First-principles data

At the r2SCAN+rVV10 level, a neutral O vacancy (site 1 of 3) in WIr3O8 in Cmmm (24-atom cell, from the pure elements) (remark: doubtful: it includes the strain energy of another functional's geometry) shows a formation energy of 4.0 eV.

At the rigid-ion Morse (force field) level, the (110) surface of ZrTiO4 in C2/m (10.9 Å film) shows a surface energy of 1.5 J/m2.

At the DFT (PBE) level, Co6TaTi in P4/mmm, #123 shows a volume of 12 Å³/atom.

According to DFT (PBE), VCo2Sn in Fm-3m has a density of states within about 0.4 eV of the Fermi level of 0.852 states/eV per atom and a largest spin moment on one atom of 1.049 μB.

At the DFT (PBEsol) level, Fe9GdY2 in R3m, #160 shows a net magnetic moment of 2.0 μB/atom.

At the DFT-LDA level, a neutral As vacancy (site 4 of 4) in GaAlAs2 in P1 (32-atom cell, from the pure elements) (remark: doubtful: it includes the strain energy of another functional's geometry) shows a formation energy of 3.9 eV.

According to r2SCAN meta-GGA, the beta-antimony(III,V) oxide(001) surface in C2/c, #15 (9.1 Å film) has a work function of 6.6 eV.

At the DFT (PBE) level, the AgIn2(10-11) surface in P-3m1, #164 (10.7 Å film) shows a calculated band gap of 0.0 eV. Experimentally, bulk AgIn2 (C16, I4/mcm) has a band gap of 0 eV (a metal, no gap).